Simulation summary

DD-PBE0 on HSE06 geometries gives the C_Si–Cᵢ complex in silicon (Si) (charge 0, spin 1, about D2d symmetry, nucleus: Si with 4 Si at 2.35 to 2.36 Å, 9.24 Å from the atom with the most spin, mean of 8 alike) an integrated spin magnetization in the atom's Voronoi volume of 0.004 electrons.